Computed values

According to DFT (r2SCAN), the neutral point defect V$_{\mathrm{Sc}}$ in Sc$_{2}$BC$_{2}$ (I4/mmm) (cell size N$_{atoms}$ = 25) has an average displacement of first-nearest-neighbor atoms away from the defect site of 0.146 Å and a greatest distance moved by any host atom of 0.284 Å.